CuMg2InSe4 (I-42m), (101) surface
functional: r²SCAN
E_surf: 0.53 J/m2

Al5Pt3Tb2 (Cmc2_1)
functional: r²SCAN
bulk modulus K: 124 GPa

Hf3YN4 (R-3m), (01-18) surface
functional: PBEsol
work function Φ: 2.12 eV

GaAg2BO4 (Pc)
functional: r2SCAN+rVV10
net spin moment: 0.00 μB per atom